PBEsol ΔSCF on HSE06 geometries gives a Si atom (bonded to 1 F at 1.62 Å and 3 Si at 2.34 to 2.46 Å; bonded to the added F; 1.2 Å into the Si from the interface) at an O vacancy with added 2 F (charge 0; 1.5 Å into the amorphous Si4O5N2 from the interface) in a stack of Si4O5N2/Si(001) stack (remark: atoms' shifts narrowly missed their lab check; one small model of the interface; the frozen core made Si's shifts 12% too large in test molecules) a Si 2p binding energy shift with respect to the average in the interior of defect-free silicon of 1.07 eV, an initial-state contribution to the Si 2p core-level shift relative to the mean line position inside the defect-free Si of 0.77 eV and a Si 2p BE shift due to core-hole screening, relative to the mean line inside the Si in the absence of the defect of 0.30 eV.